Calculated properties

According to PET-OMAD-S (machine-learned potential), CaMg₃ (space group Fm3̄m) has a bulk elastic modulus of 30 GPa.

At the PBEsol level, Rb3AlGa2Bi3H3 (space group R3) shows a bulk elastic modulus of 23 GPa.

According to PET-OMat-S (machine-learned potential), HfSn₂SiO₈ (space group I4̄m2) has a bulk elastic modulus of 171 GPa.

According to PBEsol, Ru2Ga3 (space group I4/mmm) has a bulk elastic modulus of 191 GPa.

According to PBEsol, GaAlSe₃ (space group R32) has a bulk elastic modulus of 77 GPa.

According to PBEsol, TaMoW₂ (space group Fm3̄m) has a bulk elastic modulus of 284 GPa.

According to PBEsol, Ti3Co2Cu (space group P4/mmm) has a bulk elastic modulus of 171 GPa.

At the r2SCAN level, MgY₃N (space group Pm3̄m) shows a bulk elastic modulus of 76 GPa.

According to WC, CdHgSeTe (space group Pm) has a bulk elastic modulus of 49 GPa.

According to PBEsol, Re₄CoNiSn₆ (space group Immm) has a bulk elastic modulus of 161 GPa.

At the PBEsol level, Rb₂PdO₂ (space group Immm) shows a bulk elastic modulus of 59 GPa.

According to SevenNet-l3i5 (machine-learned potential), Hf₄N₂AsSb (space group P6̄m2) (remark: doubtful: it relaxed to a cell whose proportions differ from the given one's by over 8%) has a bulk elastic modulus of 167 GPa.

At the PET-MAD-S 1.6+D3(BJ) (machine-learned potential) level, Rb₂CdZnP₂ (space group P6̄m2) shows a bulk elastic modulus of 39 GPa.

At the HSE06 level, CuAl₂Ga₃O₈ (space group R3m) shows a bulk elastic modulus of 199 GPa.

At the PBEsol level, Y₄SnN₂S (space group P6̄m2) shows a bulk elastic modulus of 112 GPa.

At the PET-OMat-S (machine-learned potential) level, Mg2AgAu4 (space group I4/mmm) shows a bulk elastic modulus of 90 GPa.